When tin arsenide [I4mm] is calculated with r2SCAN+rVV10, the minimum Sn–As interatomic distance is 2.69 Å.
We ran r2SCAN+rVV10 on Ba$_3$Pt$_4$Bi$_4$ [P$\bar{1}$] and found that its minimum Pt–Bi interatomic distance is 2.70 Å and its minimum Ba–Pt interatomic distance is 3.21 Å.
When Ca$_2$InGaS$_5$ [Cmc2$_1$] is calculated with r²SCAN, the minimum Ga–S interatomic distance is 2.22 Å, the minimum In–S interatomic distance is 2.51 Å and the minimum Ca–S interatomic distance is 2.84 Å.
When LaSc2MgCu4 [R-3m] is calculated with r²SCAN, the minimum Mg–Cu interatomic distance is 2.51 Å, the minimum Sc–Cu interatomic distance is 2.69 Å and the minimum La–Cu interatomic distance is 3.07 Å.
We ran r²SCAN on SrPd$_6$Sn$_4$ [P$\bar{6}$m2] and found that its minimum Pd–Sn interatomic distance is 2.65 Å and its minimum Sr–Sn interatomic distance is 3.35 Å.
When Ba$_3$GaS$_4$Br [Pnma] is calculated with r2SCAN+rVV10, the minimum Ga–S interatomic distance is 2.24 Å, the minimum Ba–S interatomic distance is 3.02 Å and the minimum Ba–Br interatomic distance is 3.27 Å.
We ran r²SCAN on Ca8AgGa2 [C2/m] and found that its minimum Ca–Ga interatomic distance is 3.05 Å and its minimum Ca–Ag interatomic distance is 3.18 Å.
We ran r²SCAN on La$_2$Pt$_3$InAl$_4$ [P$\bar{4}$m2] and found that its minimum Pt–Al interatomic distance is 2.48 Å, its minimum In–Al interatomic distance is 2.68 Å and its minimum La–Al interatomic distance is 3.31 Å.
We ran r²SCAN on La2Fe17C2 [C2/m] and found that its minimum Fe–C interatomic distance is 1.89 Å, its Fe–Fe nearest-neighbor distance is 2.40 Å and its minimum La–C interatomic distance is 2.63 Å.
We ran r²SCAN on SrIrSn3 [I4mm] and found that its minimum Ir–Sn interatomic distance is 2.55 Å and its minimum Sr–Sn interatomic distance is 3.52 Å.
When Ba$_2$Cu$_3$ [R$\bar{3}$m] is calculated with r²SCAN, the Cu–Cu nearest-neighbor distance is 2.57 Å and the minimum Ba–Cu interatomic distance is 3.28 Å.
When Rb$_2$CdPuSe$_4$ [P2/m] is calculated with r2SCAN+rVV10, the minimum Pu–Se interatomic distance is 2.82 Å, the minimum Cd–Se interatomic distance is 2.86 Å and the minimum Rb–Se interatomic distance is 3.35 Å.
We ran r²SCAN on Y$_3$Si$_2$O$_8$Cl [Pnma] and found that its minimum Si–O interatomic distance is 1.61 Å, its minimum Y–O interatomic distance is 2.21 Å and its minimum Y–Cl interatomic distance is 2.79 Å.
We ran r2SCAN+rVV10 on K$_2$YUSe$_4$ [P2/m] and found that its minimum Y–Se interatomic distance is 2.89 Å, its minimum U–Se interatomic distance is 2.95 Å and its minimum K–Se interatomic distance is 3.26 Å.
We ran r²SCAN on WFe2Pt [P4/mmm] and found that its minimum Fe–Pt interatomic distance is 2.63 Å and its minimum W–Fe interatomic distance is 2.63 Å.
When Sr2Ag5Ga3 [P-4m2] is calculated with r²SCAN, the minimum Ag–Ga interatomic distance is 2.58 Å, the Ga–Ga nearest-neighbor distance is 2.64 Å, the Ag–Ag nearest-neighbor distance is 2.78 Å and the minimum Sr–Ag interatomic distance is 3.35 Å.
We ran r2SCAN+rVV10 on NaNpBr5 [C2/c] and found that its minimum Np–Br interatomic distance is 2.71 Å and its minimum Na–Br interatomic distance is 2.90 Å.
We ran r²SCAN on Sc2ZrIn [I-4m2] and found that its minimum Sc–In interatomic distance is 3.09 Å and its minimum Sc–Zr interatomic distance is 3.09 Å.
We ran r²SCAN on CaPdGa$_3$ [Cmcm] and found that its minimum Pd–Ga interatomic distance is 2.45 Å and its minimum Ca–Ga interatomic distance is 3.08 Å.
We ran r²SCAN on BaAg$_2$Ga [P6$_3$/mmc] and found that its minimum Ag–Ga interatomic distance is 2.71 Å and its minimum Ba–Ag interatomic distance is 3.39 Å.
We ran r2SCAN+rVV10 on C11H11NO3 [P-1] and found that its minimum H–N interatomic distance is 1.04 Å, its minimum C–H interatomic distance is 1.08 Å, its minimum C–O interatomic distance is 1.20 Å, its C–C nearest-neighbor distance is 1.34 Å and its minimum C–N interatomic distance is 1.36 Å.
We ran r²SCAN on La$_3$Mg$_2$TaO$_9$ [P2$_1$/c] and found that its minimum Ta–O interatomic distance is 1.98 Å, its minimum Mg–O interatomic distance is 2.02 Å and its minimum La–O interatomic distance is 2.30 Å.
We ran r2SCAN+rVV10 on CaOsBr$_6$ [C2/m] and found that its minimum Os–Br interatomic distance is 2.49 Å and its minimum Ca–Br interatomic distance is 2.87 Å.
When Au(O2)F4 [P-1] is calculated with r2SCAN+rVV10, the O–O nearest-neighbor distance is 1.15 Å and the minimum Au–F interatomic distance is 1.92 Å.